Simulation summary

## W2S5O (C2/m)
hybrid DFT (HSE06) results
remark: doubtful: it relaxed to a cell whose proportions differ from the given one's by over 8%
highest zone-centre vibration of the computed cell: 706.6 cm⁻¹
energy of mixing from WO3 and WS3 in the P4/nmm structure: 15.43 meV/atom

## Sr4Te2BrCl3 (Cm)
rVV10 results
highest zone-centre vibration of the computed cell: 183.8 cm⁻¹
energy of mixing from Sr2TeBr2 and Sr2TeCl2 in the P-3m1 structure: 5.480 meV/atom

## SSe2 (P4_12_12)
PET-OMat-S (machine-learned potential) results
highest zone-centre vibration of the computed cell: 247.4 cm⁻¹

## ScGaWO6 (P-31c)
DFT (r2SCAN) results
highest zone-centre vibration of the computed cell: 820.3 cm⁻¹

## Nb3Fe (C2/m)
DFT (r2SCAN) results
remark: doubtful
highest zone-centre vibration of the computed cell: 245.1 cm⁻¹

## PoSe2 (C2/m)
rVV10 results
highest zone-centre vibration of the computed cell: 182.9 cm⁻¹

## Rb5NaS2Te (P4/mmm)
hybrid DFT (HSE06) results
highest zone-centre vibration of the computed cell: 322.8 cm⁻¹

## zircon lutetium orthovanadate
PET-OMAD-S+D3(BJ) (machine-learned potential) results
highest zone-centre vibration of the computed cell: 869.5 cm⁻¹

## Mg3AsClI2 (Pm)
DFT (r2SCAN) results
highest zone-centre vibration of the computed cell: 347.1 cm⁻¹

## Lu2Si2O7 (C2/m)
r²SCAN+D3(BJ)-ATM results
highest zone-centre vibration of the computed cell: 1112 cm⁻¹

## RbIBrCl (R3m)
SG4 results
highest zone-centre vibration of the computed cell: 240.9 cm⁻¹
energy of mixing from RbIBr2 and RbICl2 in the R-3m structure: 3.272 meV/atom

## Li3VS3Se (R3m)
HSEsol results
highest zone-centre vibration of the computed cell: 540.6 cm⁻¹

## Ba2CaSrTaNbO9 (P3m1)
MACE-MPA-0 (machine-learned potential) results
highest zone-centre vibration of the computed cell: 829.1 cm⁻¹

## VSi (P213)
PET-OMAD-S (machine-learned potential) results
highest zone-centre vibration of the computed cell: 456.1 cm⁻¹

## BaCa3O4 (Cmmm)
DFT (PBEsol) results
highest zone-centre vibration of the computed cell: 486.4 cm⁻¹

## Cu2Ge3O8 (C2/m)
revPBE0 results
remark: not the ground state
highest zone-centre vibration of the computed cell: 744.0 cm⁻¹
largest spin moment on one atom: 0.789 μB